crystal	symmetry	system	theory	remark	result
wurtzite GaN	P63mc	F on N's site next to F on N's site, charge 0, atom: F with 2 Ga at 1.91 to 2.05 Å and 1 F at 2.46 Å, part of the defect	PBEsol ΔSCF on r²SCAN geometries	such values missed their lab check, which had only other elements	F 1s core-level binding energy shift relative to substitutional F on the N site in charge state +2 -2.15 eV
boron ingress at the (110) face of molybdenum	-	1.8 boron atoms nm⁻², surface to subsurface (depth ≤ 2.15 Å), most stable site in each region	BEEF-vdW + harmonic transition-state theory on rescaled rev-vdW-DF2 geometries and vibrations	not checked against measurements	log₁₀ rate constant (s⁻¹) at 200 °C 1.9; log₁₀ rate constant (s⁻¹) at 300 °C 3.8; log₁₀ rate constant (s⁻¹) at 400 °C 5.2
reaction BCl* + H* → HCl* + B* on Ru(0001)	-	-	harmonic transition-state theory on RPBE//rev-vdW-DF2	only an estimate, as no saddle converged	log10(kf/s⁻¹) at 200 °C, per site at unit coverages -6.6; log10(kf/s⁻¹) at 300 °C, per site at unit coverages -3.1; log10(kf/s⁻¹) at 400 °C, per site at unit coverages -0.5; log10(k_rev/s⁻¹) at 300 °C, per site at unit coverages 11.7
amorphous InGaZnO4 with a low mass density of 4.75 g cm⁻³	-	In atom (bonded to 6 O; 3.96 Å from the defect) at interstitial H (charge -1; as a hydroxyl; nearest metals Zn at 2.4 Å, In at 2.5 Å, Zn at 2.5 Å, Zn at 2.9 Å and Ga at 3.1 Å)	DFT-r2SCAN	not checked against measurements; a learned potential made the glass; metals trap two of the electrons, and in HSE06 such forms are almost never as stable as charge +1; without the cell's charged background, about 0.2 eV higher per unit of positive charge; with the core hole its sign may differ	initial-state ΔBE(In 1s) vs. the In mean in the defect-free film -0.19 eV; defect-induced initial-state shift in the In 1s binding energy of the same atom 0.09 eV